Simulation summary

Task: estimate the r2SCAN meta-GGA result for a neutral vacancy on the zinc sublattice (VZn) in Rh₂ZnB [Cmcm] (Zn-rich chemical potentials).
Answer: formation energy E_f 1.96 eV

Q: What does RPBE give for a (101)-oriented YCoSn surface [Pnma]?
A: The nitrogen adsorption energy calculated with the RPBE functional is -0.82 eV.